DFT results

When Al2SeSCl2 [#6] (uniaxial strain ε = +2.4% along [010]) is calculated with GW (G₀W₀@HSE06), the theoretical band gap is 5.85 eV.
We ran HSE06 on RuCu3Al3 [#160] and found that its theoretical band gap is 0.00 eV.
When VW3Se5Te3 [P3m1] is calculated with HSE12, the theoretical band gap is 0.00 eV.
We ran HSE06 on Pt4NiCu3 [#123] (uniaxial strain ε = +1.5% along [100]) and found that its theoretical band gap is 0.00 eV.
When PtPd5 [#12] is calculated with optB88-vdW, the theoretical band gap is 0.00 eV.
When ordered In0.5Ga0.5P0.5As0.5 [#25] (biaxially strained by +1.6% in the (001) plane, cell otherwise fixed) is calculated with r2SCAN, the theoretical band gap is 0.56 eV.
When Mn5FeAu2N2 [#139] is calculated with PBEsol, the theoretical band gap is 0.00 eV.
We ran HSE06 on YInCO [R-3m] and found that its theoretical band gap is 1.24 eV.
We ran MVS on CuCr5Se8 [#216] and found that its theoretical band gap is 0.00 eV.
When TiWCSi [#160] (biaxially strained by +2.4% in the (0001) plane, cell otherwise fixed) is calculated with rSCAN, the theoretical band gap is 0.00 eV.
We ran HSE06 on La2AsTe [#194] and found that its theoretical band gap is 0.00 eV.
We ran HLE17 on Cd5SnS5Se [#156] and found that its theoretical band gap is 0.00 eV.
We ran HSE06 on Al6C3N2 [#166] (at a pressure of 6 GPa) and found that its theoretical band gap is 0.20 eV.
When CoIn2 [#70] is calculated with WC, the theoretical band gap is 0.00 eV.
We ran PBEsol0 on Al2MoO6 [#162] and found that its theoretical band gap is 3.70 eV.
When ordered Cd0.125Mg0.875S0.75Se0.25 [#156] is calculated with r2SCAN, the theoretical band gap is 2.93 eV.
When In6Ag2Ga [P-3m1] is calculated with HSE06, the theoretical band gap is 0.00 eV.
When Cu2CdSiSe2Te2 [C2] (-3% uniaxial strain along [001], other dimensions held) is calculated with r2SCAN, the theoretical band gap is 0.82 eV.
When Pd2NiSn4 [#12] is calculated with optPBE-vdW, the theoretical band gap is 0.00 eV.
When Ca7Bi3O2 [#139] ((001) in-plane biaxial strain of +0.8%) is calculated with HSEsol, the theoretical band gap is 0.00 eV.
When PbH3Br [#36] (at a pressure of 7.5 GPa) is calculated with LDA, the theoretical band gap is 2.23 eV.
When CaGa2Se2Te2 [Cccm] (+3.6% biaxial strain in the (001) plane, other dimensions held) is calculated with HSE06, the theoretical band gap is 1.79 eV.
When ordered In0.5Al0.5P0.25As0.75 [#65] (at a pressure of 4 GPa) is calculated with r2SCAN, the theoretical band gap is 0.00 eV.
We ran BEEF-vdW on AlAu7 [#10] and found that its theoretical band gap is 0.00 eV.